Calculated properties

Formula  System  Theory  Remark  Result
clean TiN(100) surface  reaction [C6H5N]H* + Ru(EtCp)(dmpd) → [C6H5N]Ru(EtCp)* + Hdmpd (Ru(EtCp)(dmpd) = (2,4-dimethylpentadienyl)(ethylcyclopentadienyl)ruthenium) at a full inhibitor layer of aniline (bound by aniline → C6H6N* + ½ H2; 4.5 per nm²), 1.78 nm² surface unit cell  r2SCAN+rVV10  not checked against measurements; from a constrained structure, not a true saddle  transition-state energy relative to the separated reactants 6.63 eV
amorphous HfO2 with 6.7×10¹⁴ OH/cm²  reaction Hf(NMe2)4 → HfC8H24N4(H)* (in which the surface's O-H bond parts, with what it took from the surface in brackets; Hf(NMe2)4 = tetrakis(dimethylamido)hafnium) at a full inhibitor layer of butanethiol (bound by BuSH + OH* → C4H9S* + H2O; 3.3 per nm²), less one molecule per cell,, 1.19 nm² surface unit cell  rev-vdW-DF2//r2SCAN+rVV10  not checked against measurements; from a constrained structure, not a true saddle; one patch of a glass that a learned potential made  transition-state energy relative to the separated reactants -0.71 eV; ΔETS = ETS(with inhibitor) − ETS(without inhibitor), best site on each surface 1.16 eV